Calculated properties

Formula	Space group	Method	Volume [Å³ per atom]
ordered W₀.₇₅Mo₀.₂₅	Fm-3m	r2SCAN+SOC	16